At the r²SCAN+rVV10 level, Ba$_{2}$LaMnSe$_{5}$ [Cmc2$_{1}$] (remark: without LO-TO splitting) shows a top optical phonon of 255 cm⁻¹.

At the r²SCAN+rVV10 level, Ba$_{5}$CrN$_{5}$ [C2/m] (remark: without LO-TO splitting) shows a top optical phonon of 844 cm⁻¹.

According to r²SCAN+U, Sr$_{3}$Fe$_{2}$PtO$_{9}$ [P-3m1] (remark: has imaginary modes; without LO-TO splitting) has a top optical phonon of 687 cm⁻¹.

At the r²SCAN+rVV10 level, MgAs$_{2}$Se$_{4}$ [R-3m] (remark: without LO-TO splitting) shows a top optical phonon of 286 cm⁻¹.

According to r²SCAN+U, Sr$_{3}$Fe$_{2}$O$_{5}$Cl$_{2}$ [I4/mmm] (remark: without LO-TO splitting) has a top optical phonon of 769 cm⁻¹.

According to r2SCAN, Gd$_{3}$NbO$_{7}$ [Pnma] (remark: without LO-TO splitting) has a top optical phonon of 877 cm⁻¹.

According to r2SCAN, BaSc2Ge3O10 [P21/m] (remark: without LO-TO splitting) has a top optical phonon of 883 cm⁻¹.

At the r2SCAN level, La$_{2}$ZnSnO$_{6}$ [R-3] (remark: has imaginary modes; without LO-TO splitting) shows a top optical phonon of 668 cm⁻¹.